Simulation summary

Compound & Space group & Functional & Result \\
\hline
SmPN2 & Pmmn & r2SCAN & formation enthalpy -1.15 eV per atom \\
AlZr8N7 & P63/mmc & r2SCAN & bulk modulus B 219 GPa \\